DFT results

With a fit to the RPA's screening (on r2SCAN's bands), we obtain for SrAu2O4 (I41/a) a range-separation parameter of 1.38 Å⁻¹.